At the MACE-MPA-0 (machine-learned potential) level, TiZr2Pb3O9 (Pm) ((010) in-plane biaxial strain of -1.6%) shows a volume of 14.4 Å³ per atom.